DFT results

With DFT-PBE, we obtain for an Al_Hg center in ordered Mg0.625Hg0.375 in #193 (substituted fraction x = 1/12) (remark: doubtful) an energy of substitution of 0.62 eV.

With DFT (LDA), we obtain for N2 Sc1 Ti1 in #59 a mean density of states in a window of roughly ±0.2 eV centred on EF of 0.283 states/eV per atom.

With DFT-PBEsol, we obtain for a Cu3 In1 O2(100) slab in #3 (film 9.1 angstroms in thickness) a surface formation energy of 0.47 J/m^2.

With DFT-PBE, we obtain for TaNbC2 in P4/mmm (remark: doubtful: it includes the strain energy of another functional's geometry) an E_form of -0.64 eV atom⁻¹.

With optB86b-vdW, we obtain for O8 Si2 Sn1 Ti1 in #143 (remark: doubtful: it includes the strain energy of another functional's geometry) a ΔE_mix vs. P321 TiSiO4 and P321 SnSiO4 of 4.029 meV atom⁻¹.

With DFT-r2SCAN, we obtain for P substituting for N in HfMoCN in P3m1 (1 in 9) a mean density of states in a window of roughly ±0.4 eV centred on EF of 0.360 states/eV per atom.

With SevenNet-l3i5 (machine-learned potential), we obtain for an As_Si center (site 3 of 10) in Ge2 Si5 in #160 (substituted fraction x = 1/30) an energy of substitution of 0.40 eV.

With DFT-PBE, we obtain for the (11-20) surface of IrCoSi4 in R-3m (7.8 Å film) a WF of 4.87 eV.

Calculations on the (11-20) surface of CoAl (cobalt monoaluminide) in #187 (film 8.1 angstroms in thickness) with DFT (LDA) (remark: doubtful: it includes the strain energy of another functional's geometry) yield a surface formation energy of 2.42 J/m^2.

With LDA (VWN), we obtain for a F_C center in anti-CdI2-type ditantalum carbide (substituted fraction x = 1/9) a mean density of states in a window of roughly ±0.4 eV centred on EF of 0.389 states/eV per atom.

With PBE0@PBE, we obtain for a Ga1 In1 O3(0001) slab in #148 (film 4.7 angstroms in thickness) an ionisation energy of 6.96 eV.

With PET-OMat-S (machine-learned potential), we obtain for Co1 Cu1 Ni1 in #44 a cell volume per atom of 11.1 Å^3/atom.